{"compound": "Ti2SiGe", "space_group": "Pmmm", "method": "PBEsol", "formation enthalpy [eV per atom]": -0.6}
{"compound": "KTlIn2ICl3", "space_group": "Pm, No. 6", "method": "PBEsol", "remark": "without LO-TO splitting", "ω_max(Γ) [cm⁻¹]": 159}
{"compound": "In3B2Sb5", "space_group": "C2/m, No. 12", "method": "r2SCAN", "formation enthalpy [eV per atom]": 0.4}
{"compound": "WTi2Mo2C5", "space_group": "R3m, No. 160", "system": "-1.2% (0001) biaxial strain", "method": "MS0", "density of electronic states g(E) within roughly 0.2 eV on either side of the Fermi level [states/eV per atom]": 0.428}